Simulation summary

r2SCAN gives nitrogen-site carbon (C_N) (next to 6 In) in yttrium indium nitride (YIn3N4) (space group Pm-3m) (dopant: C, 6.25%) a cell length a of 4.742 angstrom, an average distance from the dopant site to its 6 nearest neighbors of 2.371 angstrom and a change in average atomic volume of 0.615 %.

vdW-DF predicts that GeTiO3 (space group P4mm) has a volume of 14 Å³ per atom.

PET-OMat-S (machine-learned potential) predicts that zinc cadmium arsenide (Zn3CdAs8) (space group C222) has a Hill shear modulus of 21.37 GPa, an E_VRH of 54.02 GPa, a highest phonon frequency at q = 0 for the cell used in the calculation of 250.3 cm^-1, an excess enthalpy over a mechanical mixture of I4122 CdAs2 and I4122 ZnAs2 of 2.723 meV atom⁻¹, a VRH Poisson's ratio of 0.264 and a polycrystalline longitudinal sound velocity of 3.521 km s⁻¹.

r2SCAN gives tellurium-site antimony (Sb_Te) in SnPb3TeSe3 (space group Cm) (on 1 of 4 sublattice sites) (remark: doubtful: it includes the strain energy of another functional's geometry) a ΔE_sub of 0.9 eV.

PW91 gives the (100) surface of lanthanum gold silicide (LaAu2Si2) (space group I4/mmm) (8.8-Å-thick slab) a density of electronic states g(E) within roughly 0.2 eV on either side of the Fermi level of 0.527 states/eV per atom.

MACE-MPA-0 (machine-learned potential) gives GeAs3 (space group Im-3m) (remark: doubtful: the cell and its end members may not have kept one structure) a mixing enthalpy (reference states: Ge and As, both in space group Pm-3m) of -33.77 meV atom⁻¹.

PBE predicts that beta-Ag2Te(010) (6.8-Å-thick slab) has a valence band maximum below the vacuum level of 4.8 eV.

rev-vdW-DF2 gives platinum palladium sulfide (PtPdS4) (space group P2/m) a formation energy of -0.4 eV/atom.

PBEsol predicts that the (100) surface of TiIrO4 (space group I-4m2) (7.7 Å film) (remark: doubtful: it includes the strain energy of another functional's geometry) has a surface energy per unit area of 0.7 J/m^2.

PBEsol+D3(BJ) gives a (100) surface slab of indium gallium arsenide (InGaAs2) (thickness ≈ 12 Å, indexed as {11-20} in the underlying hexagonal cell, Sb substituted for the outermost As) a valence band maximum below the vacuum level of 4.9 eV.

PBE+D3(BJ) predicts that P substituting for S in NbSSe (space group R3m) (14.3% P) has a cell length a of 3.408 angstrom, a unit-cell edge length c of 17.93 angstrom, an average distance from the dopant site to its 3 nearest neighbors of 2.438 angstrom and a change in average atomic volume of 1.787 %.

AM05 predicts that NaTl intermetallic (space group Fd-3m) has a density of electronic states g(E) within roughly 0.2 eV on either side of the Fermi level of 0.328 states/eV per atom and a mean Fermi velocity ⟨v_F⟩ of 7.163 10⁵ m/s.

MACE-MPA-0 (machine-learned potential) predicts that antiperovskite Sr3SnO (space group Pm-3m) has a volume of 27 Å³ per atom.

PBE predicts that the (11-20) surface of SnGeSi (space group P3m1) (6.2 Å film, hydrogen-capped) has a conduction band minimum below the vacuum level of 3.2 eV.

rSCAN gives a neutral carbon interstitial (C_i) in Ni2Al5 intermetallic (space group P63/mmc) (28-site supercell) a density of electronic states g(E) within roughly 0.4 eV on either side of the Fermi level of 0.329 states/eV per atom.

PBEsol gives the (001) surface of Au2Cu3 intermetallic (space group C2/m) (16.7-Å-thick slab) a density of electronic states g(E) within roughly 0.2 eV on either side of the Fermi level of 0.304 states/eV per atom.

PBE+D3(BJ) predicts that a neutral Se-on-S antisite in TaMoS2Se2 (space group P-6m2) (24-atom cell, from the pure elements) has a formation energy of 0.6 eV.

vdW-DF2 predicts that Al3As2Sb(11-20) (space group P3m1) (8.3-Å-thick slab) (remark: doubtful: it includes the strain energy of another functional's geometry) has a surface energy per unit area of 0.6 J/m^2.

PBE predicts that Zn substituting for Li in LiBiCl6 (space group R-3) (1 in 4) has a ΔE_sub of 0.3 eV.

r2SCAN gives a neutral palladium-on-gallium antisite defect (Pd_Ga) in LiPdGa2 intermetallic (space group Fm-3m) (32-site supercell) a density of electronic states g(E) within roughly 0.4 eV on either side of the Fermi level of 0.264 states/eV per atom.

WC gives NiAs-type PtSb(10-10) (14.6-Å-thick slab) a density of electronic states g(E) within roughly 0.2 eV on either side of the Fermi level of 0.560 states/eV per atom.

PBE gives SiPb(11-20) (space group P63mc) (8.8-Å-thick slab) a surface energy per unit area of 0.5 J/m^2.

LDA gives a (0001) surface slab of Ni (~8 Å thick) a density of electronic states g(E) within roughly 0.2 eV on either side of the Fermi level of 1.937 states/eV per atom, an electron spin polarization in an energy window around E_F of -81.71 % and a largest local magnetic moment (spin contribution) of 0.684 Bohr magnetons.

HSE06@PBE predicts that the (010) surface of rubidium gold bromide (RbAuBr3) (space group C2/m) (7.5-Å-thick slab) has a calculated lowest direct bandgap of 2.200 eV.

rSCAN predicts that hcp Cu (space group P63/mmc) has a density of electronic states g(E) within roughly 0.2 eV on either side of the Fermi level of 0.315 states/eV per atom and a mean Fermi velocity ⟨v_F⟩ of 10.20 10⁵ m/s.

PET-OMat-S+D3(BJ) (machine-learned potential) gives selenium-site tellurium (Te_Se) in SnSSe (space group P2/m) (on 1 of 8 sublattice sites) a ΔE_sub of 0.5 eV.

PBE predicts that the (100) surface of cobalt palladium germanide (Co3PdGe4) (space group C2/m) (11.6-Å-thick slab) has an average distance from each atom to its closest neighbor of 2.400 angstrom, a geometric slab thickness excluding atomic radii of 10.36 angstrom and a smallest interatomic separation of 2.279 angstrom.

r2SCAN gives a sheet of Hf3ZrSn4Te16 (remark: doubtful: it includes the strain energy of another functional's geometry) a formation energy of -0.5 eV/atom.

r2SCAN gives thorium-site strontium (Sr_Th) in thorium copper silicide (ThCu2Si2) (space group I4/mmm) (on 1 of 5 sublattice sites) a ΔE_sub of 0.8 eV.

HSE06@PBE predicts that the neutral nitrogen vacancy (V_N) (next to 2 Si) in HfSi5N8 (space group I-4) (28-site supercell) has a calculated widest band gap in the vicinity of the Fermi level of 1.282 eV, a calculated electronic gap between occupied and empty levels of 0.894 eV, a total magnetization of the cell of 1 Bohr magnetons and a largest local magnetic moment (spin contribution) of 0.124 Bohr magnetons.

rigid-ion Morse (force field) predicts that BaSr2Zr2SnO9 (space group Cmmm) (remark: doubtful: the cell and its end members may not have kept one structure) has an excess enthalpy over a mechanical mixture of Cmmm Ba3Zr2SnO9 and Cmmm Sr3Zr2SnO9 of 1.189 meV atom⁻¹.

LDA gives cadmium magnesium zinc oxide (CdMg3Zn2O6) (space group P1) (remark: doubtful: it includes the strain energy of another functional's geometry) an excess enthalpy over a mechanical mixture of R3 CdZn5O6 and R3 CdMg5O6 of -1.864 meV atom⁻¹.